Computed values

Calculations on HfTl2Li2Se4 [P42/nnm, no. 134] with r2SCAN+rVV10 yield a density of 6.25 g/cc, a signed distance to the hull of all other phases (positive above) of 115 meV per atom and a cohesive energy of 3.88 eV per atom.
Calculations on U2LaTe6 [Immm, no. 71] with PBE yield a net spin moment of 0.0 μB per atom.
Calculations on PdNiO2 [R-3m, no. 166] with PBE yield a volume per atom of 11 Å³ per atom.
Calculations on Cd3Sb5O14 [P1, no. 1] with r2SCAN yield a density of 6.81 g/cc, a cohesive energy of 3.99 eV per atom and a density of states at the Fermi level of 0.072 per eV per atom.